Formula & Space group & Case & Theory & Remark & Result \\
\hline
InGa$_2$ & Fd-3m & - & AM05 & doubtful & density of states within about 0.4 eV of the Fermi level 0.476 states/eV per atom \\
La2RhSi3 & P6/mmm & - & LDA & - & density of states within about 0.4 eV of the Fermi level 0.486 states/eV per atom \\
ScZr$_9$In$_2$ & P4/mmm & Cd substitutional on In, 1/8 substitution & LDA & - & density of states within about 0.4 eV of the Fermi level 1.143 states/eV per atom \\
La$_2$Ni$_2$Ga & Cmmm & neutral La vacancy, 30 atoms/cell & HSE06 & - & density of states within about 0.4 eV of the Fermi level 0.553 states/eV per atom \\
SrLaNiO$_4$ & I4mm & - & HSE06 & - & density of states within about 0.4 eV of the Fermi level 0.091 states/eV per atom; spin polarisation near the Fermi level 100 %; largest spin moment on one atom 1.204 μB \\
Sr8AuN4 & R-3m & - & BEEF-vdW & - & density of states within about 0.4 eV of the Fermi level 0.265 states/eV per atom \\
TiNbC & R-3m & - & r2SCAN & - & density of states within about 0.4 eV of the Fermi level 0.628 states/eV per atom \\
V$_6$MoFe & P4/mmm & neutral vanadium vacancy (site 1 of 3), 32 atoms/cell & PBEsol & - & density of states within about 0.4 eV of the Fermi level 1.002 states/eV per atom \\